DFT (r2SCAN) run on GaPt2Sr2 [C2/c, #15] finished: field gradient Vzz (Pt) = 32.9 ×10²¹ V/m², field gradient's asymmetry (Pt) = 0.86
hybrid DFT (HSE06) run on MnS4SrY [P-1, #2] finished: calculated band gap = 1.58 eV
GW (G0W0@r2SCAN) run on AgAlO8Se2 [C2/m, #12] finished: calculated least direct gap = 5.62 eV, calculated band gap with spin-orbit coupling = 5.34 eV, calculated least direct gap with spin-orbit coupling = 5.52 eV
r2SCAN + SOC run on Ni5RhCu2 [Immm] finished: orbital moments (spins along a, Rh) = 0.048 μB
DFT (r2SCAN) run on Au2Ca3Mg [Immm, #71] finished: field gradient Vzz (Au) = 9.23 ×10²¹ V/m², field gradient's asymmetry (Au) = 0.94
DFT (r2SCAN) run on Au2Ga2HfSc [P-6m2, #187] finished: energy above hull = 22 meV/atom
DFT (r2SCAN) run on AlAu2Mg [P63/mmc, #194] finished: quadrupole coupling size (Au) = 97.8 MHz, highest NQR line (Au) = 48.9 MHz
r2SCAN+rVV10 run on rhombohedral graphite (carbon), at a temperature of 600 K (remark: metallic, and in good metals electrons carry most of the heat; the lattice part leaves out scattering by electrons, so may be too high) finished: lattice thermal conductivity (a) = 540 W/(m K), lattice thermal conductivity (b) = 540 W/(m K)
DFT (r2SCAN) run on AuB2Nb2 [Cmmm, #65] finished: quadrupole coupling size (Au) = 128 MHz, highest NQR line (Au) = 69.1 MHz, field gradient Vzz (B) = 0.45 ×10²¹ V/m², field gradient's asymmetry (B) = 0.33, quadrupole coupling size (B) = 0.439 MHz, highest NQR line (B) = 0.223 MHz
r2SCAN with HSE06 band edges run on monoclinic aluminum orthoniobate, substitutional F impurity at the O site, crystallographic site 4i, (x, y, z) = (0.37, 0, 0.81) (remark: further charges may be stable) finished: transition level below conduction band (+1/0) = 0.96 eV
r2SCAN+rVV10 run on CeSb [P4/mmm] finished: states at Fermi level with spin-orbit coupling = 0.71 per eV per atom
r2SCAN+rVV10 with HSE06 band edges run on tetragonal barium titanate (110)/cadmium telluride (110) heterojunction finished: valence offset (film less substrate) = -1.95 eV, conduction offset (film less substrate) = 0.04 eV
DFT (r2SCAN) run on C15 PuRh2 finished: reflectance (450 nm) = 56 %, reflectance (550 nm) = 62 %, reflectance (633 nm) = 65 %, reflectance (650 nm) = 66 %
DFT (r2SCAN) run on Y4Cu2AuSb8 [I-42m] finished: shear modulus = 23.4 GPa, Young's modulus = 63.4 GPa, universal anisotropy index = 0.26
DFT (r2SCAN) run on CaIrO6V [C2/c, #15], iridium-193 Mössbauer spectra finished: quadrupole splitting (Ir) = -2.03 mm/s, field gradient Vzz (Ir) = -12.5 ×10²¹ V/m², field gradient's asymmetry (Ir) = 0.58
DFT (r2SCAN) run on Nb2VIr [P42/mmc], 193Ir Mössbauer spectrum finished: quadrupole splitting (Ir) = -0.57 mm/s, field gradient Vzz (Ir) = -3.65 ×10²¹ V/m², field gradient's asymmetry (Ir) = 0.21